First-principles data

[r2SCAN+U] W3O6(P2O7) [P21/m, No. 11]: mean net atomic charge of W from Bader analysis = 3.08 e, mean net atomic charge of P from Bader analysis = 3.92 e, mean net atomic charge of O from Bader analysis = -1.32 e
[r2SCAN meta-GGA] Ti5B2Se [I4/mcm, No. 140]: mean net atomic charge of Ti from Bader analysis = 1.09 e, mean net atomic charge of B from Bader analysis = -1.83 e, mean net atomic charge of Se from Bader analysis = -1.81 e
[r2SCAN meta-GGA] HfPd2Cu [Pmmn]: mean net atomic charge of Hf from Bader analysis = 1.79 e, mean net atomic charge of Pd from Bader analysis = -0.80 e, mean net atomic charge of Cu from Bader analysis = -0.19 e
[r2SCAN+rVV10] C20H12N2O8 [P-1]: mean net atomic charge of C from Bader analysis = 0.45 e, mean net atomic charge of H from Bader analysis = 0.32 e, mean net atomic charge of O from Bader analysis = -1.25 e, mean net atomic charge of N from Bader analysis = -1.38 e
[r2SCAN+rVV10] C3H9N3O3 [P-1]: mean net atomic charge of C from Bader analysis = 0.45 e, mean net atomic charge of H from Bader analysis = 0.25 e, mean net atomic charge of O from Bader analysis = -0.58 e, mean net atomic charge of N from Bader analysis = -0.61 e
[r2SCAN meta-GGA] La2Pt3Ga [Fmmm]: mean net atomic charge of La from Bader analysis = 1.66 e, mean net atomic charge of Pt from Bader analysis = -1.16 e, mean net atomic charge of Ga from Bader analysis = 0.17 e
[r2SCAN meta-GGA] La2AgAl4Si3 [P-4m2, No. 115]: mean net atomic charge of La from Bader analysis = 1.34 e, mean net atomic charge of Ag from Bader analysis = -1.30 e, mean net atomic charge of Al from Bader analysis = 1.31 e, mean net atomic charge of Si from Bader analysis = -2.21 e
[r2SCAN meta-GGA] Li4TeO5 [P-1, No. 2]: mean net atomic charge of Li from Bader analysis = 0.90 e, mean net atomic charge of Te from Bader analysis = 3.38 e, mean net atomic charge of O from Bader analysis = -1.40 e
[r2SCAN meta-GGA] Ba4Nb3O12 [P63mc]: mean net atomic charge of Ba from Bader analysis = 1.62 e, mean net atomic charge of Nb from Bader analysis = 2.78 e, mean net atomic charge of O from Bader analysis = -1.24 e
[r2SCAN meta-GGA] TiWN2 [P4/mmm, No. 123]: mean net atomic charge of Ti from Bader analysis = 1.77 e, mean net atomic charge of W from Bader analysis = 1.81 e, mean net atomic charge of N from Bader analysis = -1.79 e
[r2SCAN+rVV10] C8H6O6Pb [P-1, No. 2]: mean net atomic charge of Pb from Bader analysis = 1.51 e, mean net atomic charge of H from Bader analysis = 0.37 e, mean net atomic charge of C from Bader analysis = 0.48 e, mean net atomic charge of O from Bader analysis = -1.26 e
[r2SCAN+U] Ba3Bi2FeO9 [P-3m1, No. 164]: mean net atomic charge of Ba from Bader analysis = 1.60 e, mean net atomic charge of Bi from Bader analysis = 2.37 e, mean net atomic charge of Fe from Bader analysis = 1.94 e, mean net atomic charge of O from Bader analysis = -1.27 e
[r2SCAN meta-GGA] Sc4CoRu2Ga [R-3m]: mean net atomic charge of Sc from Bader analysis = 1.48 e, mean net atomic charge of Co from Bader analysis = -1.10 e, mean net atomic charge of Ru from Bader analysis = -1.87 e, mean net atomic charge of Ga from Bader analysis = -1.07 e
[r2SCAN meta-GGA] Ba4Zn3Si [Pmm2, No. 25]: mean net atomic charge of Ba from Bader analysis = 1.01 e, mean net atomic charge of Zn from Bader analysis = -0.89 e, mean net atomic charge of Si from Bader analysis = -1.35 e
[r2SCAN meta-GGA] Ba3Ag3In8 [C2/m, No. 12]: mean net atomic charge of Ba from Bader analysis = 1.18 e, mean net atomic charge of Ag from Bader analysis = -0.59 e, mean net atomic charge of In from Bader analysis = -0.22 e
[r2SCAN meta-GGA] SrScPt2Zn2 [P-3m1]: mean net atomic charge of Sr from Bader analysis = 1.42 e, mean net atomic charge of Sc from Bader analysis = 1.64 e, mean net atomic charge of Pt from Bader analysis = -1.58 e, mean net atomic charge of Zn from Bader analysis = 0.05 e
[r2SCAN meta-GGA] HfMnCu4 [F-43m, No. 216]: mean net atomic charge of Hf from Bader analysis = 1.56 e, mean net atomic charge of Mn from Bader analysis = 0.46 e, mean net atomic charge of Cu from Bader analysis = -0.50 e
[r2SCAN+rVV10] C9H7BrN2O4 [P21, No. 4]: mean net atomic charge of C from Bader analysis = 0.30 e, mean net atomic charge of H from Bader analysis = 0.24 e, mean net atomic charge of O from Bader analysis = -0.84 e, mean net atomic charge of N from Bader analysis = -0.45 e, mean net atomic charge of Br from Bader analysis = -0.08 e
[r2SCAN+rVV10] VTe2 [P-6m2, No. 187]: mean net atomic charge of V from Bader analysis = 1.12 e, mean net atomic charge of Te from Bader analysis = -0.56 e
[r2SCAN meta-GGA] Hf4InGe7 [I-4m2, No. 119]: mean net atomic charge of Hf from Bader analysis = 1.47 e, mean net atomic charge of In from Bader analysis = -0.05 e, mean net atomic charge of Ge from Bader analysis = -0.83 e
[r2SCAN+rVV10] Rb2ZrIBr5 [I4mm, No. 107]: mean net atomic charge of Rb from Bader analysis = 0.87 e, mean net atomic charge of Zr from Bader analysis = 2.24 e, mean net atomic charge of I from Bader analysis = -0.63 e, mean net atomic charge of Br from Bader analysis = -0.67 e
[r2SCAN meta-GGA] HfNi5As [P4/mmm]: mean net atomic charge of Hf from Bader analysis = 1.62 e, mean net atomic charge of Ni from Bader analysis = -0.27 e, mean net atomic charge of As from Bader analysis = -0.28 e
[r2SCAN meta-GGA] ordered Hf0.5Ti0.5Zn2 [Pmmm, No. 47]: mean net atomic charge of Hf from Bader analysis = 1.28 e, mean net atomic charge of Ti from Bader analysis = 1.22 e, mean net atomic charge of Zn from Bader analysis = -0.63 e
[r2SCAN meta-GGA] TiSb2 [I4/mcm, No. 140]: mean net atomic charge of Ti from Bader analysis = 1.13 e, mean net atomic charge of Sb from Bader analysis = -0.56 e